Calculated properties

When FePd [Pm3̄m, cubic] (constrained to the CoFe lattice) is calculated with optB86b-vdW, the density of states within about 0.2 eV of the Fermi level is 1.334 states/eV per atom, the mean Fermi velocity is 3.095 10⁵ m/s, the spin polarisation near the Fermi level is -75.22 % and the largest spin moment on one atom is 2.726 μB. Experimentally, unstrained FePd (CuAuI type, P4/mmm) has an ordered moment of 2.85 μB (for Fe).